First-principles data

At the GGA-PBEsol level, tetragonal ScB4Sb5 (I-4) shows an electron effective mass of 0.79 mₑ. At the PET-OMat-S (machine-learned potential) level, Ba6SiGeO2 (I-42m) (+1.5% uniaxial strain along [110]) shows a volume of 32.1 Å³ per atom. According to r2SCAN+D3(BJ), monoclinic C8H4Cl2N2 (C2/c) has an electron effective mass of 3.74 mₑ. At the GGA-PBEsol level, In3Ga2As3Sb2 (Imm2) (+3% uniaxial strain along [010]) shows an energy difference ΔE with respect to the unstrained lattice of 5.513 meV atom⁻¹ and a uniaxial stress (tension positive) of 2.076 GPa.